Computed values

Compound  Case  Method  Remark  Result
low-density non-crystalline InGaZnO4 (mass density 5.53 g/cm³)  Ga atom (bonded to 4 O; 2.49 Å from the defect) at an O vacancy holding one H (charge +1; as H on metal; the missing O was bonded to 1 In and 2 Ga; nearest metals Ga at 1.7 Å, In at 2.2 Å, Ga at 2.5 Å, Zn at 3.0 Å and Ga at 3.5 Å)  LAK on r2SCAN geometries  such values missed their lab check; a learned potential made the glass  quadrupole coupling C_Q of ⁷¹Ga 18.6 MHz
amorphous phase of In-Ga-Zn-O with 2:1:3 cation stoichiometry  Ga atom (bonded to 5 O; 2.79 Å from the defect) at an O vacancy (charge 0; the missing O was bonded to 1 In, 1 Ga and 2 Zn; nearest metals Ga at 1.7 Å, In at 1.9 Å, Zn at 2.0 Å, Zn at 2.6 Å and Ga at 2.8 Å)  HSE06 on r2SCAN geometries  such values missed their lab check; a learned potential made the glass; it may ionize in a larger cell  quadrupole coupling C_Q of ⁷¹Ga 15.6 MHz
amorphous Ga2O3  Ga atom (bonded to 4 O; 3.03 Å from the defect) at an O vacancy holding one H (charge +1; as H on metal; the missing O was bonded to 3 Ga; nearest metals Ga at 1.8 Å, Ga at 2.0 Å, Ga at 2.3 Å, Ga at 3.1 Å and Ga at 3.2 Å)  DFT-r2SCAN  such values missed their lab check; a learned potential made the glass  quadrupole coupling C_Q of ⁷¹Ga 12.5 MHz; field-gradient asymmetry η 0.64
amorphous phase of In-Ga-Zn-O with 3:1:2 cation stoichiometry  Ga atom (bonded to 4 O; 3.71 Å from the defect) at an O vacancy holding one H (charge +1; as H on metal; the missing O was bonded to 3 In; nearest metals In at 2.0 Å, In at 2.3 Å, In at 2.5 Å, Zn at 3.6 Å and In at 3.7 Å)  DFT-r2SCAN  such values missed their lab check; a learned potential made the glass  quadrupole coupling C_Q of ⁷¹Ga 11.5 MHz; field-gradient asymmetry η 0.48
amorphous In-Ga-Zn oxide (In:Ga:Zn = 2:1:1)  Ga atom (bonded to 4 O at 1.86 to 1.91 Å), defect-free, quenched sample 2  r2SCAN with semicore states  such values missed their lab check; a learned potential made the glass  quadrupole coupling C_Q of ⁷¹Ga 23.1 MHz
In-Ga-O in the amorphous phase (In:Ga at. ratio 1:5)  Ga atom (bonded to 5 O at 1.85 to 2.06 Å), sample 2, generated by quenching, no defect introduced  LAK on r2SCAN geometries  such values missed their lab check; a learned potential made the glass  quadrupole coupling C_Q of ⁷¹Ga -20.3 MHz
amorphous In-Ga oxide (In:Ga = 3:1)  Ga atom (bonded to 4 O; 3.78 Å from the defect) at interstitial H (charge -1; as a hydroxyl; nearest metals In at 2.6 Å, In at 2.6 Å, In at 2.6 Å, In at 2.8 Å and In at 3.1 Å)  LAK on r2SCAN geometries  such values missed their lab check; a learned potential made the glass; it may ionize in a larger cell; metals trap two of the electrons, and in HSE06 such forms are almost never as stable as charge +1; includes a lasting rearrangement of the glass  quadrupole coupling C_Q of ⁷¹Ga -20.3 MHz
amorphous In-Ga-Zn oxide (In:Ga:Zn = 1:2:1)  Ga atom (bonded to 5 O; 2.62 Å from the defect) at interstitial H (charge -1; as a hydroxyl; nearest metals Ga at 2.5 Å, Ga at 2.6 Å, Ga at 2.6 Å, Ga at 2.6 Å and In at 2.6 Å)  HSE06 on r2SCAN geometries  such values missed their lab check; a learned potential made the glass; metals trap two of the electrons, and in HSE06 such forms are almost never as stable as charge +1  quadrupole coupling C_Q of ⁷¹Ga 19.8 MHz
amorphous phase of In-Ga-Zn-O with 1:3:6 cation stoichiometry  Ga atom (bonded to 4 O at 1.82 to 1.87 Å), sample 1, generated by quenching, no defect introduced  DFT-r2SCAN  such values missed their lab check; a learned potential made the glass  quadrupole coupling C_Q of ⁷¹Ga 24.0 MHz; field-gradient asymmetry η 0.38
amorphous phase of In-Ga-Zn-O with 2:2:1 cation stoichiometry  Ga atom (bonded to 4 O at 1.82 to 1.88 Å), sample 2, generated by quenching, no defect introduced  LAK on r2SCAN geometries  such values missed their lab check; a learned potential made the glass  quadrupole coupling C_Q of ⁷¹Ga -13.7 MHz
amorphous phase of In-Ga-Zn-O with 1:3:2 cation stoichiometry  Ga atom (bonded to 4 O; 3.49 Å from the defect) at an O vacancy (charge 0; the missing O was bonded to 1 In, 1 Ga and 2 Zn; nearest metals Ga at 1.4 Å, Zn at 1.4 Å, In at 2.5 Å, Zn at 2.7 Å and Zn at 3.4 Å)  HSE06 on r2SCAN geometries  such values missed their lab check; a learned potential made the glass  quadrupole coupling C_Q of ⁷¹Ga -13.0 MHz
amorphous In-Ga oxide (In:Ga = 1:1)  Ga atom (bonded to 4 O; 3.34 Å from the defect) at interstitial H (charge +1; as a hydroxyl; nearest metals Ga at 2.4 Å, In at 2.7 Å, In at 2.8 Å, Ga at 3.1 Å and Ga at 3.3 Å)  HSE06 on r2SCAN geometries  such values missed their lab check; a learned potential made the glass; the sign means little, as η is near 1  quadrupole coupling C_Q of ⁷¹Ga -4.1 MHz